Calculated properties

Crystal  Space group  Method  Remark  CBM effective mass [m0]
Cs6OTe2  P-3m1  DFT (PBEsol)  -  0.30
K2LuGaO4  P2/m  DFT (PBEsol)  -  0.32
Li2LuBiTe4  P2/m  HISS+SOC  doubtful  0.41
Cs2MgI4  I4/mmm  r2SCAN meta-GGA  -  0.47
Ba4SeS2Te  Pmmm  DFT (PBEsol)  doubtful  0.38
Ga4Al2P3As3  P-4m2  TASK  -  0.31
YClIBr  C2  mBEEF  -  1.86
AgAlSnS4  I-4  r2SCAN meta-GGA  -  0.29
Tl2Li3I5  C2/m  DFT (PBEsol)  doubtful  0.55
Ba2ZnO3  Pnma  DFT (PBEsol)  -  0.33
CaGa4P4S  R3m  r2SCAN meta-GGA  -  0.18
K2ScInO4  P2/m  r2SCAN meta-GGA  -  0.39
Ca2PdO4  Cmmm  r2SCAN+D3(BJ)  -  1.35
SrSnF6  R-3m  r2SCAN meta-GGA  -  0.59
Sc3InBN5  Imm2  DFT-LDA  -  1.45
Y2Se3  C2/c  DFT (PBEsol)  -  0.34
NaAlS2  P-3m1  LMBJ  -  0.55
ZnTa2O6  C2  HLE16  doubtful  1.47
ZnAgVO4  I-4  DFT (PBEsol)  -  1.17
wurtz-stannite Ag2ZnSiS4  -  DFT-LDA  -  0.19
CsCdHgGaSe4  C2  r2SCAN meta-GGA  -  0.24
K2Li2SeTe  P4mm  DFT (PBEsol)  -  0.26
ScGeTe3  P-31m  HSE06+D3(BJ)  -  0.42
ZrTiPt2Si2  P-4m2  DFT-LDA  -  0.50
Sr2PCl  R-3m  DFT-LDA  -  0.41
Bi4TeSe5  Cm  r2SCAN+D3(BJ)  -  0.15
LiScIrSb  F-43m  MS2  -  2.00
KICl2  R-3m  HSE03  -  0.92
SrCoO6Br  P312  DFT (PBEsol)  doubtful  1.67
AlSb3Nb4O16  P1  r2SCAN+D3(BJ)  doubtful  1.46
Ca4BiSeSI  I-4m2  HSE06 hybrid DFT  -  0.32
KRbSnCl6  P3m1  r2SCAN meta-GGA  -  0.65